Simulation summary

compound	symmetry	case	functional	result	lab value
trigonal La2GdO4(01-13) slab	P-3m1, No. 164	-	DFT (r2SCAN)	surface formation energy 0.74 J m⁻²	-
Cu2IBr	P3m1	-	DFT (r2SCAN)	enthalpy of formation -0.26 eV per atom	-
tetragonal Al2VO4	I-42d, No. 122	gap: HSE06, wavelength: 589, thickness: 500	r2SCAN with independent particles and HSE06's gap, at long wavelengths	static refractive index in the independent-particle approximation 1.92; static birefringence Δn (IPA) 0.010	-
Cu2Ni2O5	P-1	-	r2SCAN+U	calculated density 6.18 g/cm^3; formation energy with respect to competing phases 46 meV per atom	-
YAu2O4	C2/c	-	DFT (r2SCAN)	enthalpy of formation -1.49 eV per atom	-
rhombohedral PtTe	R-3m, No. 166	-	DFT (r2SCAN)	net spin moment 0.00 μ_B/atom	-
tetragonal HfMoN	P4/nmm, No. 129	-	DFT (r2SCAN)	enthalpy of formation -1.28 eV per atom	-
tetragonal FePd2	I4/mmm, No. 139	-	DFT (r2SCAN)	average volume per atom 14.2 Å^3/atom	-
monoclinic MnCrF7	C2, No. 5	-	r2SCAN+U+rVV10	average volume per atom 11.2 Å^3/atom	-
rhombohedral La5Ti4RuO18	R3, No. 146	-	r2SCANh	calculated density 6.11 g/cm^3; formation energy with respect to competing phases 42 meV per atom	-
rhombohedral NaMn2ScO4	R-3m, No. 166	-	r2SCAN+U	energy lowering from the trial's own spin structure to the most stable one found, whether collinear or non-collinear 13.5 meV per magnetic atom; noncollinear stabilization energy with the crystal structure held fixed 17.7 meV per magnetic atom; spin-spin angle θ_ij of the nearest noncollinear pair 120 deg; E(lowest collinear) − E(noncollinear) 13.5 meV per magnetic atom; stabilisation energy of non-coplanar magnetic order with respect to the lowest-energy planar or collinear order 0.0 meV per magnetic atom; energy of the FM state above the lowest magnetic order (collinear or noncollinear) 150 meV per magnetic atom	-
monoclinic Zr5W6B6	P21/m, No. 11	NM calculation	DFT (r2SCAN)	average volume per atom 13.7 Å^3/atom	-
monoclinic SrTcO3	C2/c, No. 15	-	hybrid DFT (HSE06)	calculated bandgap 2.78 eV	-
orthorhombic Sr5GeAs2	Pna21, No. 33	NM calculation	DFT (r2SCAN)	calculated density 4.14 g/cm^3; cohesive energy per atom 3.38 eV per atom; Fermi-level density of states 0.005 per eV per atom	-
orthorhombic Sr2IrO5	Pna21, No. 33	-	DFT (r2SCAN)	enthalpy of formation -2.07 eV per atom	-
Pt (platinum)	-	NM calculation	r2SCAN+rVV10	calculated density 21.43 g/cm^3; cohesive energy per atom 6.12 eV per atom	Pt (Fm-3m): density = 21.4 g/cm³ (at STP); Pt (fcc, Fm-3m): cohesive energy = 564 kJ/mol (0 K)